Simulation summary

crystal; system; method; remark; 1σ dispersion of the change in X-ray absorption centroid position at the oxygen K edge over 26 sites [eV]; mean O K-edge XAS centroid shift for the 3 sites bonded to 1 Ga and 3 Zn, relative to the same atom in the defect-free structure [eV]; centroid shift of the O K-edge X-ray absorption, same atom with versus without the defect, mean over 3 sites bonded to 2 In, 1 Ga and 1 Zn [eV]; mean O K-edge XAS centroid shift for the 5 sites bonded to 1 In and 3 Zn, relative to the same atom in the defect-free structure [eV]
amorphous In-Ga-Zn oxide (In:Ga:Zn = 5:1:6); O atom (of those within 4 Å) whose 1s level changes most at an O vacancy (charge 0); LAK with a full core hole on r2SCAN geometries; "such values missed their lab check; a learned potential made the glass; some sites may ionize in a larger cell; some sites include a lasting rearrangement of the glass"; 0.21; 0.10; -0.20; -0.01